1. AsCs₄H in C2/c: r2SCAN+rVV10 H 1s electron count per atom (filled states) 1.6, barycentre of the filled part of the H 1s band referenced to the valence band edge E_v -2.29 eV